Computed values

## L10 NiFe(110), 5.3 Å thick film
PBE results
⟨dNN⟩: 2.481 Å
extent of the slab's atomic coordinates along the surface normal: 3.519 Å
minimum atomic pair distance r_min: 2.469 Å